{"compound": "Mo2SSe3", "space_group": "#156", "system": "+2% biaxial strain in the (0001) plane", "method": "LDA", "average electron effective mass [m_0]": 0.65}
{"compound": "CdHgSSe", "space_group": "#25", "method": "r2SCAN", "theoretical minimum direct band gap [eV]": 0.355}